DFT results

We ran HSE06 on r2SCAN geometries on interstitial H (charge 0; as H on metal; nearest metals Zn at 2.0 Å, Ga at 2.5 Å, Zn at 2.6 Å, Ga at 2.8 Å and Ga at 3.2 Å) in amorphous InGaZnO₄ (remark: not checked against measurements; a learned potential made the glass; the structure isn't a minimum in HSE06; this form is never the stable one in HSE06) and found that its overall ESR hyperfine broadening from In, Ga and H nuclei (standard deviation σ) is 20.9 mT, its rms width of the whole ESR spectrum from In, Ga and H hyperfine coupling with the dominant nucleus omitted is 4.7 mT and its spin-density participation ratio normalised to a cell of about 170 atoms is 0.022.